First-principles data

When Hg3GeO4 (P1) is calculated with r2SCAN+D3(BJ), the lattice constant a is 5.185 Å, the lattice constant b is 5.523 Å, the lattice constant c is 5.715 Å, the density is 8.854 g/cm³, the mean distance to the nearest neighbour is 1.895 Å and the shortest distance from Ge to its first shell of neighbours is 1.738 Å.